{"formula": "amorphous InGaZnO4 of low density (5.24 g/cm³)", "case": "O atom (neighbours Ga at 1.85 Å (which has 4 O), In at 2.02 Å (5 O), In at 2.08 Å (5 O)), defect-free, quenched sample 6, 1 eV broadening, energy scale calibrated to ZnO's measured peak", "xc": "r²SCAN with half a core hole", "remark": "not checked against measurements; a learned potential made the glass", "peak cross-section of the O K-edge absorption (1st of 2 peaks) [Mb]": 0.76, "peak cross-section of the O K-edge absorption (2nd of 2 peaks) [Mb]": 1.26}